Simulation summary

compound, method, remark, result
"lone H2 molecule on pristine, unsupported monolayer 1H-MoS2", HSE06-D3(BJ) on r2SCAN+rVV10 geometries, "r2SCAN+rVV10 missed its lab check on the few such cases measured; one such state, which may not be the lowest", relative energy of the dissociated chemisorbed state (free-gas reference) 2.71 eV
one CO molecule on free-standing graphene with a six-atom pore (one ring), HSE06-D3(BJ) on r2SCAN+rVV10 geometries, "r2SCAN+rVV10 missed its lab check on the few such cases measured; one such state, which may not be the lowest", relative energy of the dissociated chemisorbed state (free-gas reference) -4.51 eV
one Ne atom on free-standing graphene with a divacancy whose 4 rim atoms each carry one H, HSE06-D3(BJ) on r2SCAN+rVV10 geometries, "r2SCAN+rVV10 missed its lab check on the few such cases measured; partly strain, at r2SCAN+rVV10's lattice constant", energy of the penetration transition state with respect to the free gas 3.51 eV; through-plane migration barrier (physisorbed state → TS) 3.54 eV
one Ne atom on free-standing monolayer 1H-MoS2 with two neighbouring S vacancies in the upper face, RPBE-D3(0) on r2SCAN+rVV10 geometries, "r2SCAN+rVV10 missed its lab check on the few such cases measured; bonds of the sheet break open; new bonds form within the sheet; partly strain, at r2SCAN+rVV10's lattice constant", energy of the penetration transition state with respect to the free gas 7.50 eV; penetration barrier from the upper-side physisorption minimum 7.55 eV